DFT results

hexagonal GaN, nearest-neighbor Sc$_{Ga}$–Li$_{Ga}$ pair, charge -1, spin 1/2, about C1 symmetry, nucleus: Ga with 4 N at 1.94 to 1.95 Å, 3.51 Å from the atom with the most spin / DD-PBE0 on HSE06 geometries (remark: the isotropic part lacks core polarization) / Fermi contact term for ⁶⁹Ga: -10.4 MHz / ⁶⁹Ga anisotropic hyperfine parameter b (A∥ = a + 2b): 0.47 MHz
β-Ga$_2$O$_3$, nearest-neighbor Ca$_{Ga}$–Be$_{Ga}$ pair, charge -1, spin 1/2, on the Ga site with 4 O at a mean 1.84 Å and the Ga site with 6 O at a mean 2.00 Å, about C1 symmetry, nucleus: Ga with 6 O at 1.92 to 2.06 Å, 2.06 Å from the atom with the most spin / r2SCAN on HSE06 geometries (remark: the isotropic part lacks core polarization; in a test radical the isotropic part was over 25% off the all-electron value) / Fermi contact term for ⁶⁹Ga: -48.2 MHz / ⁶⁹Ga anisotropic hyperfine parameter b (A∥ = a + 2b): 0.45 MHz